BEEF-vdW run on ordered LiIn2BiSe1.5S0.5 (C2) (remark: doubtful: it includes the strain energy of another functional's geometry) finished: energy of mixing from LiIn2BiSe2 and LiIn2BiS2 in the I-4m2 structure = 0.049 meV/atom
HSE06 run on zirconium titanium molybdenum nitride Zr2Ti4MoN7 (C2/m), (100) surface plane, 9.6-Å-thick slab finished: calculated band gap = 0.0 eV
r2SCAN run on NbRhPt3, (001) film, about 8 Å thick ({110} on the underlying tetragonal axes), with V for the outermost Nb finished: density of states within about 0.2 eV of the Fermi level = 0.870 states/eV per atom
r2SCAN run on lanthanum yttrium phosphide LaY5P6 (C2/m) finished: density of states within about 0.4 eV of the Fermi level = 0.083 states/eV per atom
HSE06 run on intermetallic HfZr2Cu (P4/mmm) finished: density of states within about 0.4 eV of the Fermi level = 0.677 states/eV per atom
r2SCAN run on manganese nickel oxide Mn2NiO8, 2D slab finished: largest spin moment on one atom = 1.514 μB
BLYP run on intermetallic Au4Cu5Zn (C2/m), (010) surface plane, 3.9-Å-thick slab finished: calculated band gap = 0.0 eV
mBJ run on In2TeS5 (P1) finished: mean electron effective mass = 1.03 electron masses
HISS run on calcium platinum fluoride CaPtF6 (R-3), substitutional Cd on the Ca site (Cd_Ca), sublattice concentration 1/4 (remark: doubtful: it relaxed to a cell whose proportions differ from the given one's by over 8%) finished: calculated widest gap near the Fermi level = 5.463 eV, calculated gap between filled and empty levels = 5.463 eV
HSE06 run on intermetallic Mg6Pt2Ag (P-3m1) (remark: doubtful: it includes the strain energy of another functional's geometry) finished: formation energy = -0.5 eV per atom
LDA run on ordered LaSe0.8S0.2 (I4/mmm), (110) surface plane, 6.0-Å-thick slab finished: work function = 3.0 eV
r2SCAN run on Y3PO3 (P-1), N substituting for O (site 3 of 3), 1 in 12 finished: lattice constant a = 3.653 Å, lattice constant b = 6.717 Å, lattice constant c = 10.42 Å, mean distance from the doped site to its 4 nearest neighbours = 2.247 Å, change in volume per atom = 0.611 %
HSE06 run on hexagonal TiZnO3, substitutional Hf on the Zn site (Hf_Zn), dopant: Hf, 25% finished: calculated widest gap near the Fermi level = 3.252 eV, calculated gap between filled and empty levels = 1.399 eV, net spin moment of the cell = 2 μB, largest spin moment on one atom = 0.821 μB [experiment: undoped TiZnO3 (R-3): band gap 3.1 eV]
RS-DDH run on monoclinic wolframite NbScO4, substitutional Mo on the Nb site (Mo_Nb), sublattice concentration 1/4 finished: calculated gap between filled and empty levels = 2.424 eV, net spin moment of the cell = 1 μB, largest spin moment on one atom = 0.547 μB
r2SCAN run on intermetallic TiNbMo2 (Fm-3m), (110) surface plane, 8.9-Å-thick slab finished: surface energy = 2.4 J/m²
HISS run on ScNbN2 (P63/mmc), (11-20) surface, 4.6 Å film finished: calculated band gap = 0.0 eV